First-principles data

DFT-r2SCAN gives InAs (F-43m) with Hf on 3.12% of the In sites (5.6×10²⁰ cm⁻³) (periodic array of neutral dopants, at the undoped r2SCAN+rVV10 lattice, site symmetry -43m) (remark: not checked against measurements) an interatomic distance from Hf averaged over its first nearest neighbors (1NN) of 2.582 angstrom, a Hf offset from the regular lattice position of 0.00 angstrom, a magnetic moment per dopant atom of 0.29 μB and a mean nearest-neighbour distance at the substitution site in the pristine host of 2.634 angstrom.